Simulation summary

- RbLiSe (P4/nmm): HSE06 computed least direct gap 3.44 eV
- TlOCl (Pmmn): HSE06 computed least direct gap 2.20 eV